1. Sb substitution for Si at the Σ11 (113)[1-10] symmetric tilt GB in fluorite NiSi2, one solute per 0.72 nm² of GB, occupying the Si site that is most compressed: r²SCAN (remark: not checked against measurements) E_seg relative to a substitutional site in bulk NiSi2 (negative if bound) -0.42 eV